First-principles data

| Formula | Case | Theory | Remark | E_f of the substitutional defect relative to bulk Rh and bulk Ti [eV] |
|---|---|---|---|---|
| Rh_Ti substitutional defect in amorphous Ti42Si8N50 | mean of the per-site values | r2SCAN | not checked against measurements; a learned potential made the glass | 2.55 |